DFT results

KAuS (space group Cmcm), holes; r2SCAN with spin–orbit coupling; (PF/τ)_max (300 K): 12 ×10¹⁰ W/(m K² s); (PF/τ)_max (600 K): 26 ×10¹⁰ W/(m K² s); (PF/τ)_max (900 K): 38 ×10¹⁰ W/(m K² s)
Li2GaAlSe4 (space group I-4); DFT-r2SCAN; 1D u_rms(Li) at 0 K: 0.094 Å; 1D u_rms(Ga) at 0 K: 0.045 Å; 1D u_rms(Al) at 0 K: 0.053 Å; 1D u_rms(Se) at 0 K: 0.046 Å
ordered MgTe₀.₅S₀.₅ (space group I4̄2d), electrons in the conduction band; r2SCAN with spin–orbit coupling; (PF/τ)_max (300 K): 8.7 ×10¹⁰ W/(m K² s); (PF/τ)_max (600 K): 27 ×10¹⁰ W/(m K² s); (PF/τ)_max (900 K): 47 ×10¹⁰ W/(m K² s)
Ca6PtO8 (space group Fm-3m); DFT-r2SCAN; 1D u_rms(Ca) at 298 K: 0.073 Å; 1D u_rms(Pt) at 298 K: 0.056 Å; 1D u_rms(O) at 298 K: 0.075 Å